Calculated properties

La$_{2}$NiSn$_{4}$(0 1 0) surface in Amm2, 9.0-Å-thick slab
functional: r2SCAN
density of states N(E) averaged over approximately E$_{F}$ ± 0.2 eV: 0.716 states/eV per atom

PtAuAg$_{2}$ in P$\bar{6}$m2
functional: HSE06
density of states N(E) averaged over approximately E$_{F}$ ± 0.2 eV: 0.267 states/eV per atom
Fermi-surface average of v$_{F}$: 12.35 10⁵ m/s